| formula | case | functional | remark | ionisation potential shift relative to the clean slab (measured from the bulk valence band maximum, averaged over the two faces) [eV] |
|---|---|---|---|---|
| unsupported (101) nanosheet comprising 8 cationic layers of orthorhombic Pca21-ZrO2 | polar c axis, F⁻ adsorption on the positive face and F-for-O substitution on the negative face, 2 of each per 37 Å² surface cell | HSE06 on r2SCAN+rVV10 geometries | not checked against measurements; the bare film is only metastable | -0.06 |
| a free-standing (011) film of 8 cation layers cut from polar orthorhombic (Pca21) Hf0.5Zr0.5O2 | polar axis c, Hf and Zr in alternate planes, with 4 H2O taken up on each face per 37 Å² cell | one-shot HSE06 on r2SCAN+rVV10 orbitals and geometries | not checked against measurements; the bare film is only metastable; some molecules are loosely bound and turn easily; sensitive to the arrangement of H | -0.39 |
| unsupported (101) nanosheet comprising 8 cationic layers of orthorhombic Pca21-HfO2 | 2 adsorbed H2O per face in a 36 Å² cell, negative face given 1 H⁺ taken from the positive face, polar direction c | r2SCAN+rVV10 | not checked against measurements; the bare film is only metastable; sensitive to the arrangement of H | -0.57 |
| free-standing θ-Al2O3(010) slab (C2/m) with 10 cation layers | indexing cell 11.8 Å × 2.9 Å × 5.6 Å, H2O uptake of 6 per 64 Å² per side | one-shot HSE06 on r2SCAN+rVV10 orbitals and geometries | not checked against measurements; sensitive to the arrangement of H | -2.71 |